{"compound": "generalized stacking fault at half of the 1/6[11-2] displacement on (111) in a random fcc Ag0.917Al0.083 alloy", "system": "segregation-free", "method": "r²SCAN", "remark": "not checked against measurements", "generalized stacking fault energy [mJ/m²]": 95.3}
{"compound": "Si(100)-2×1:H, with a single H on every dimer atom", "system": "reaction Si-H* + RuO4 → Si-(RuO4·H)*, surface cell area 1.18 nm², p = 10 Pa", "method": "transition-state theory on r2SCAN+rVV10", "remark": "this method missed its lab check on sticking probabilities; a lower path may exist; a lower, reacted state exists; an electron probably moves on adsorption; with estimated vibrations", "log10 of the net rate per site in s⁻¹, ignoring competing reactions (150 °C)": 1.3, "log10 of the net rate per site in s⁻¹, ignoring competing reactions (250 °C)": 1.2, "log10 of the net rate per site in s⁻¹, ignoring competing reactions (350 °C)": 1.1, "log10 of the net rate per site in s⁻¹, ignoring competing reactions (450 °C)": 1.0}
{"compound": "gaseous Rh(EtCp)(C2H4)2", "system": "name: (ethylcyclopentadienyl)bis(ethylene)rhodium", "method": "ωB97M-V//ωB97X-D3(BJ)", "remark": "not checked against measurements; the ion is at best metastable", "adiabatic electron affinity [eV]": -0.13, "anion vertical detachment energy [eV]": 0.56}
{"compound": "a 6-atom Ru cluster on bare NiAl(110)", "system": "lowest form found, unreacted with the surface", "method": "RPBE", "remark": "the same calculation in r2SCAN+rVV10 missed its lab check; a larger cell may hold a lower, longer shape", "binding energy per atom against isolated adatoms (positive if bound) [eV]": 0.78, "energy to detach one atom as an isolated adatom [eV]": 0.79, "energy per atom relative to the bulk metal [eV]": 1.30, "binding energy per atom against free atoms (positive if bound) [eV]": 4.68, "energy to split into adsorbed clusters of 4 and 2 atoms [eV]": 1.02, "energy to split into adsorbed clusters of 3 and 3 atoms [eV]": 2.35}
{"compound": "LaCl3 surface with (10-10) orientation", "system": "reaction La* + 3 Cl* + 2 pyridine(g) → La vacancy + LaCl3(py)2(g) (py = pyridine) at a top La atom (originally bonded to 8 Cl), periodic surface cell, 1.96 nm² in area", "method": "HSE06-D3(BJ)//r2SCAN+rVV10", "remark": "not checked against measurements", "overall reaction energy per atom removed [eV]": 2.59}
{"compound": "In-Ga-Zn oxide (amorphous, 5:1:6 metal atomic ratio)", "system": "13 O atoms (those within 4 Å of the defect) at interstitial H (charge -1; as H on metal; nearest metals Zn at 1.6 Å, In at 2.0 Å, Zn at 3.0 Å, Ga at 3.1 Å and Zn at 3.2 Å)", "method": "r²SCAN", "remark": "not checked against measurements; a learned potential made the glass; usually not the lowest form at this charge; without the cell's charged background, about 0.2 eV higher per unit of positive charge", "mean initial-state O 1s binding-energy shift (relative to the same atoms without the defect) [eV]": -0.21}
{"compound": "OH-terminated amorphous SiO2 (4.1 OH nm⁻²)", "system": "reaction O-H* + Hf(NMe2)4 → O-Hf(NMe2)3* + HNMe2 (Hf(NMe2)4 = tetrakis(dimethylamido)hafnium) at a full inhibitor layer of butanoic acid (bound by nPrCOOH + OH* → C4H7O2* + H2O; 3.4 per nm²), surface cell area 1.45 nm², p = 10 Pa", "method": "transition-state theory on optB88-vdW//r2SCAN+rVV10", "remark": "not checked against measurements; an unconfirmed saddle; one patch of a glass that a learned potential made; the slab has a lower form; with estimated vibrations", "Arrhenius activation energy of the reaction from the adsorbed state (250 °C) [eV]": 1.30, "log10 of the rate constant of the reaction from the adsorbed state in s⁻¹ (250 °C)": -2.5, "log10 of the reverse rate constant in s⁻¹ (250 °C)": 3.4, "log10 of the reaction probability per collision (250 °C)": -11.3}
{"compound": "gaseous CFBrI2⁺", "system": "doublet, rearranged, cation of: bromofluorodiiodomethane", "method": "ωB97X-D3(BJ)", "Hirshfeld charge on the C atom [e]": 0.03, "Hirshfeld charge on the F atom [e]": -0.01, "Hirshfeld charge on the Br atom [e]": 0.15, "Hirshfeld charge on each I atom [e]": 0.42, "Hirshfeld spin population on the C atom": 0.02, "Hirshfeld spin population on the F atom": 0.00}
{"compound": "cubic SiC (3C, F-43m) with 3.12% of the silicon atoms replaced by tin (1.5×10²¹ cm⁻³)", "system": "periodic neutral impurities, r2SCAN lattice of the undoped host, spin-orbit coupling neglected", "method": "TASK on r2SCAN geometries", "remark": "the same calculation in HSE06 missed its lab check", "calculated change in the band gap on doping (between the host-like band edges) [eV]": -0.002}
{"compound": "Ni5Al3", "space_group": "Cmmm", "system": "interstitial Ni, Ni-Ni dumbbell on Ni's site, oriented about ⟨001⟩, with the a axis shorter than b", "method": "RPBE + dilute-defect thermodynamics with r2SCAN vibrations", "remark": "not checked against measurements", "log10 of the equilibrium concentration per lattice site at 400 °C (stoichiometric crystal)": -23.4, "log10 of the equilibrium concentration per lattice site at 400 °C (0.2 at.% excess Al)": -23.8, "log10 of the equilibrium concentration per lattice site at 400 °C (0.2 at.% excess Ni)": -23.0}
{"compound": "layer of adsorbed C2H5C5H4 on a Ru(10-15) slab", "system": "slab area 1.35 × 10⁻¹⁴ cm² per cell", "method": "r2SCAN+rVV10//rev-vdW-DF2", "remark": "not checked against measurements", "mean formation energy per adsorbate (0.7 per nm², against CH4(g) and H2(g)) [eV]": 4.85, "mean formation energy per adsorbate (1.5 per nm², against CH4(g) and H2(g)) [eV]": 4.99, "mean formation energy per adsorbate (2.2 per nm², against CH4(g) and H2(g)) [eV]": 5.08, "mean formation energy per adsorbate (3.0 per nm², against CH4(g) and H2(g)) [eV]": 5.32}
{"compound": "the gas-phase oxidative addition Rh(C2H4)(acac) + Si2H6 → Rh(C2H4)(SiH3)2(acac)", "system": "acac: acetylacetonate", "method": "transition-state theory with Eckart tunneling on PW6B95-D3(BJ)//ωB97X-D3(BJ)", "remark": "the same calculation in ωB97M-V missed its lab check on rates; in ωB97M-V at 300 °C it's limited by collisions, so only an upper bound; overstated, as the saddle lies below the reactants; may be far slower at low pressure", "log10 of the rate constant in cm³ molecule⁻¹ s⁻¹ (100 °C, high-pressure limit)": -9.5, "log10 of the rate constant in cm³ molecule⁻¹ s⁻¹ (200 °C, high-pressure limit)": -9.4, "log10 of the rate constant in cm³ molecule⁻¹ s⁻¹ (300 °C, high-pressure limit)": -9.4, "log10 of the rate constant in cm³ molecule⁻¹ s⁻¹ (400 °C, high-pressure limit)": -9.4}
{"compound": "amorphous In-Ga-Zn oxide (In:Ga:Zn = 3:1:2)", "system": "Zn atom (bonded to 4 O at 1.94 to 2.10 Å), defect-free, quenched sample 7", "method": "LAK on r2SCAN geometries", "remark": "such values missed their lab check; a learned potential made the glass", "quadrupole coupling C_Q of ⁶⁷Zn [MHz]": 17.3}
{"compound": "individual Si atom on an uncovered TiN(100) substrate", "method": "RPBE", "remark": "not checked against measurements", "adsorption energy from the free atom (negative if bound) [eV]": -3.443}
{"compound": "fourth intermediate in the aqueous cleavage of the Si-N bond of Si(NH2)2F-NH2 (a cluster model of silicon nitride) by HF with H3O⁺", "system": "3 further explicit waters, etchant at 1 mol/L, its parts already together, associative path; at this point: adduct", "method": "ωB97M-V/SMD//B3LYP-D4", "Si-N Wiberg bond order (bond to the leaving group)": 0.66, "intrinsic atomic orbital charge on the central Si [e]": 1.86, "intrinsic atomic orbital charge on the leaving N [e]": -1.01, "Si-O Wiberg bond order (new bond)": 0.44}
{"compound": "asymmetric 35.4° grain boundary (1 -4 1)/(-11 -4 5) (Σ27) in bcc W", "method": "PBEsol + Landauer transport", "remark": "the same calculation in r2SCAN missed its lab check; a form of nearly equal energy has another resistance", "specific resistance [fΩ m²]": 1.36, "mean electron reflection probability (incident from the (1 -4 1) grain) [%]": 56.6, "mean electron reflection probability (incident from the (-11 -4 5) grain) [%]": 55.7, "Landauer conductance per area [×10¹⁵ S/m²]": 0.4119}
{"compound": "reaction TiCpCl3* + SiCl3* → TiCpCl2* + SiCl4* on Si-terminated TiSi(210) (axes b < c < a)", "method": "rev-vdW-DF2", "remark": "this method puts whole depositions too far uphill", "reaction energy (each species adsorbed separately) [eV]": 1.23}
{"compound": "aqueous conversion of [Cu(CN)2(H2O)2]⁻ (roughly seesaw, singlet, ligand bound by 2 C) to [Cu(CN)2]⁻ (linear, singlet, ligand bound by 2 C)", "system": "balanced by liquid water; ligand, in any protonation state: cyanide", "method": "r2SCAN-D4/SMD//B3LYP-D4 with no outer waters", "remark": "not checked against measurements", "standard Gibbs energy change at 25 °C [kJ/mol]": -7.0}
{"compound": "Zn on Mo's site in free-standing monolayer 2H-MoTe2", "method": "dielectric-dependent range-separated hybrid r2SCAN", "remark": "such values missed their lab check", "transition level above valence band (+1/0) [eV]": 0.44, "transition level below conduction band (+1/0) [eV]": 1.47, "transition level relative to the vacuum level (+1/0) [eV]": -4.96, "transition level above valence band (0/-1) [eV]": 1.10, "transition level below conduction band (0/-1) [eV]": 0.81, "transition level relative to the vacuum level (0/-1) [eV]": -4.30}
{"compound": "4H-SiC", "space_group": "P63mc", "system": "ruthenium at the silicon position, at the 2b Wyckoff position with 4 C nearest neighbours, average distance 1.89 Å", "method": "HSE", "distance from the Ru atom to its nearest neighbour, C (charge +1) [Å]": 1.95, "displacement of the Ru atom from the lattice site (charge +1) [Å]": 0.02, "distance from the Ru atom to its nearest neighbour, C (charge 0) [Å]": 1.96, "displacement of the Ru atom from the lattice site (charge 0) [Å]": 0.01, "distance from the Ru atom to its nearest neighbour, C (charge -1) [Å]": 2.00, "displacement of the Ru atom from the lattice site (charge -1) [Å]": 0.02}
{"compound": "the fourth transition state in the aqueous cleavage of the Si-N bond of SiF3-N(SiH3)2 (a cluster model of silicon nitride) by H2SO4", "system": "3 further explicit waters, etchant at 1 mol/L, its parts already together, associative path; at this point: Si-O forms and H transfer", "method": "B3LYP-D4/C-PCM", "Si-N distance (bond to the leaving group) [Å]": 1.941, "magnitude of the imaginary frequency [cm-1]": 58, "Si-O distance (forming bond) [Å]": 2.708, "angle between the forming bond and the bond to the leaving group [degrees]": 81}
{"compound": "Ir(111) with an adlayer of O atoms", "system": "slab area 1.03 × 10⁻¹⁴ cm² per cell", "method": "r2SCAN+rVV10//rev-vdW-DF2", "mean formation energy per adsorbate (1.0 per nm², against O2(g)) [eV]": -2.06, "mean formation energy per adsorbate (3.9 per nm², against O2(g)) [eV]": -1.98, "mean formation energy per adsorbate (5.8 per nm², against O2(g)) [eV]": -1.91, "mean formation energy per adsorbate (7.8 per nm², against O2(g)) [eV]": -1.85, "mean formation energy per adsorbate (9.7 per nm², against O2(g)) [eV]": -1.71, "mean formation energy per adsorbate (11.6 per nm², against O2(g)) [eV]": -1.57}
{"compound": "gaseous MoO(NH2)⁻", "system": "triplet, anion of: amidooxomolybdenum", "method": "ωB97X-D3(BJ)", "Hirshfeld charge on the Mo atom [e]": -0.17, "Hirshfeld charge on the O atom [e]": -0.51, "Hirshfeld charge on the amido ligand [e]": -0.32, "Hirshfeld spin population on the Mo atom": 2.00, "Hirshfeld spin population on the O atom": -0.02, "Hirshfeld spin population on the amido ligand": 0.02}
{"compound": "monoclinic (P21/c) Hf0.75Zr0.25O2 with Al on 12.5% of the cation sites and compensating vacancies on 3.12% of the O sites", "system": "stress-free, one quasi-random Hf21Zr7Al4O62 cell", "method": "r2SCAN+rVV10", "remark": "not checked against measurements", "mean optical permittivity": 4.42}
{"compound": "aqueous cleavage of the Si-N bond of Si(OH)3-NH2 (a cluster model of silicon nitride) by water (helped by NH4⁺)", "system": "with 3 extra explicit water molecules and 1 M etchant, via an associative route", "method": "ωB97M-V/SMD//B3LYP-D4", "remark": "this method missed its lab check", "electronic energy of the product complex relative to the separated reactants [kJ/mol]": -97.9}
{"compound": "zb-GaN:Lu with Lu on 8.33% of cation sites", "system": "zero pressure, one Ga44Lu4N48 SQS", "method": "HSE06 on r2SCAN+rVV10 geometries", "remark": "not checked against measurements", "energy relative to the wurtzite phase [meV per formula unit]": 29.5}
{"compound": "free-standing (110) film of 10 cation layers cut from zinc blende (F-43m) AlN", "system": "planes indexed in a 4.4 × 4.4 × 4.4 Å lattice, (2×2) surface mesh, loading of 3 H2O/54 Å² on each face", "method": "r2SCAN+rVV10", "remark": "not checked against measurements", "mean cation Bader charge in cation layer 1 (counted from the surface, mean of both faces) [e]": 2.43, "mean cation Bader charge in cation layer 2 (counted from the surface, mean of both faces) [e]": 2.42, "mean cation Bader charge in cation layer 3 (counted from the surface, mean of both faces) [e]": 2.40, "mean cation Bader charge in cation layer 4 (counted from the surface, mean of both faces) [e]": 2.41, "mean cation Bader charge in cation layer 5 (counted from the surface, mean of both faces) [e]": 2.41}
{"compound": "single N-for-O substitution in amorphous-phase In2O3", "system": "charge -1, as a nitride ion, with N bonded to In at 2.11 Å, In at 2.11 Å, In at 2.20 Å, In at 2.21 Å", "method": "r²SCAN", "remark": "a learned potential made the glass", "highest harmonic wavenumber of the defect's atoms, with the host held [cm-1]": 657, "Bader charge of that N [e]": -1.51}
{"compound": "underdense amorphous InGaZnO4 of density 4.75 g/cm³", "system": "O atom (bonded to 3 In and 1 Ga; 3.38 Å from the defect) at an O vacancy holding one H (charge +1; as H on metal; the missing O was bonded to 2 In and 1 Zn; nearest metals In at 1.7 Å, In at 2.4 Å, Ga at 3.1 Å, Zn at 3.3 Å and In at 3.6 Å)", "method": "r²SCAN", "remark": "not checked against measurements; a learned potential made the glass; without the cell's charged background, about 0.2 eV higher per unit of positive charge; with the core hole its sign may differ", "initial-state O 1s binding-energy shift (relative to its element's mean in the defect-free film) [eV]": -0.21, "initial-state O 1s binding-energy shift (relative to the same atom without the defect) [eV]": 0.13}
{"compound": "baddeleyite-type HfO2", "system": "fluorine at the oxygen position, threefold-coordinated O site, -1 charge state", "method": "HSE", "distance from F to Hf (the nearest Hf) [Å]": 2.11, "stretching force constant between F and Hf (the nearest Hf) [eV/Å²]": 4.7, "distance from F to Hf (the 2nd nearest Hf) [Å]": 2.16, "stretching force constant between F and Hf (the 2nd nearest Hf) [eV/Å²]": 4.3, "distance from F to Hf (the 3rd nearest Hf) [Å]": 2.28, "stretching force constant between F and Hf (the 3rd nearest Hf) [eV/Å²]": 0.8}
{"compound": "NbPtSi", "space_group": "Pnma", "system": "r²SCAN meta-GGA geometry, axes labelled c, a, b from longest to shortest", "method": "HSE", "product ρλ of resistivity and mean free path (constant mean free path, along a) [×10⁻¹⁶ Ω m²]": 27.6, "product ρλ of resistivity and mean free path (constant mean free path, along b) [×10⁻¹⁶ Ω m²]": 18.2, "product ρλ of resistivity and mean free path (constant mean free path, along c) [×10⁻¹⁶ Ω m²]": 19.2, "product ρλ of resistivity and mean free path (constant mean free path, from the conductivity's mean over directions) [×10⁻¹⁶ Ω m²]": 20.9}
{"compound": "wurtzite AlN containing 4.17 at.% indium relative to total cations", "system": "zero pressure, one Al46In2N48 SQS", "method": "HSE", "remark": "not checked against measurements", "lattice constant a [Å]": 3.121, "lattice constant c [Å]": 5.001}